Computed values

Sr2SF2 in P-3m1, trigonal / r2SCAN / me* 0.53 mₑ
Mg2Pd3Sb in P-3m1, trigonal, (0001) plane strained biaxially by +1.2% / HSEsol (remark: doubtful) / strain energy 3.588 meV per atom